DFT results

| crystal | symmetry | system | method | result |
|---|---|---|---|---|
| NaMgSb | #129 | - | HSEsol | theoretical energy gap 1.6 eV |
| Tl2Cu3FeSe4 | #132 | - | r²SCAN+rVV10 | net spin moment 0.0 μ_B/atom |
| RbFe4Pa3O12 | #38 | - | r²SCAN+U | largest local moment 3.48 μB; saturation magnetic polarisation J_s 0.00 T; energy of the lowest non-ferromagnetic order relative to the ferromagnetic state -45 meV per magnetic atom |
| Na4TeO5 | #79 | start: HSE06 | GW (G0W0@HSE06) | theoretical energy gap 5.2 eV |